Simulation summary

Within DFT-PBEsol, TaCuZn2 in P4mm is found to have a bulk elastic modulus of 146 GPa. Within hybrid DFT (HSE06), tetragonal SrAgCuGe<sub>2</sub> in I-4m2, #119 is found to have a bulk elastic modulus of 69 GPa. Within PET-MAD-S 1.6 (machine-learned potential), orthorhombic FrCs<sub>3</sub>Pt<sub>2</sub>H<sub>4</sub> in Amm2, #38 is found to have a bulk elastic modulus of 13 GPa. La4Ni3PtSi4 in C2 was studied in DFT-PBEsol, where its bulk elastic modulus equals 105 GPa. monoclinic InGa<sub>5</sub>Te<sub>3</sub>Se<sub>3</sub> in Cm, #8 was studied in rVV10, where its bulk elastic modulus equals 26 GPa. the hafnium tungsten niobium carbide HfWNb₂C₄ in Pmmm, No. 47 was studied in PET-OMat-S (machine-learned potential), where its bulk elastic modulus equals 283 GPa. Within BEEF-vdW, Rb2NaAgTiSe4 in C222 is found to have a bulk elastic modulus of 17 GPa. monoclinic BaW<sub>2</sub>O<sub>6</sub> in C2/m, #12 was studied in PET-MAD-S 1.6 (machine-learned potential), where its bulk elastic modulus equals 105 GPa. Within PET-OMat-S (machine-learned potential), orthorhombic Sm<sub>6</sub>ZnCu<sub>2</sub>Al<sub>3</sub> in Cmmm, #65 is found to have a bulk elastic modulus of 57 GPa. Within SevenNet-0 (machine-learned potential), hexagonal BaPdO<sub>3</sub> in P6<sub>3</sub>mc, #186 is found to have a bulk elastic modulus of 51 GPa. tetragonal CuAgCoBr<sub>4</sub> in I-4, #82 was studied in DFT-PBEsol, where its bulk elastic modulus equals 18 GPa. orthorhombic BaBeSi in Pnma, #62 was studied in DFT-PBEsol, where its bulk elastic modulus equals 41 GPa. Within DFT-PBEsol, Zn2ZrO4 in Pbam is found to have a bulk elastic modulus of 166 GPa. Within DFT-PBEsol, Hf6Mo3Tl2In in Cmmm is found to have a bulk elastic modulus of 133 GPa. Within DFT-PBEsol, orthorhombic BaSrPdAg in Amm2, #38 is found to have a bulk elastic modulus of 33 GPa. orthorhombic CaAg<sub>4</sub>P<sub>2</sub> in Cmmm, #65 was studied in PET-MAD-S 1.6 (machine-learned potential), where its bulk elastic modulus equals 77 GPa. tetragonal SrPt<sub>2</sub>SiAl in I-4m2, #119 was studied in hybrid DFT (HSE06), where its bulk elastic modulus equals 98 GPa. Within MACE-MPA-0+D3(BJ) (machine-learned potential), tetragonal Ba<sub>3</sub>TiSe<sub>5</sub> in I4/mcm, #140 is found to have a bulk elastic modulus of 37 GPa. Within DFT-PBEsol, tetragonal MnNi<sub>2</sub>Al<sub>3</sub> in P4/mmm, #123 is found to have a bulk elastic modulus of 162 GPa. Within DFT-PBEsol, W7Ag in C2/m is found to have a bulk elastic modulus of 295 GPa. rhombohedral SrNi<sub>2</sub>Al in R-3m, #166 was studied in PET-OMat-S (machine-learned potential), where its bulk elastic modulus equals 60 GPa. Within PET-MAD-S 1.6 (machine-learned potential), triclinic Li<sub>2</sub>ZnSnS<sub>3</sub>Se in P1, #1 is found to have a bulk elastic modulus of 41 GPa. Within hybrid DFT (HSE06), tetragonal Cr<sub>4</sub>Ir<sub>3</sub>Rh in I4/mmm, #139 is found to have a bulk elastic modulus of 335 GPa. orthorhombic TiNbAl<sub>2</sub> in Pmn2<sub>1</sub>, #31 was studied in DFT-PBEsol, where its bulk elastic modulus equals 137 GPa.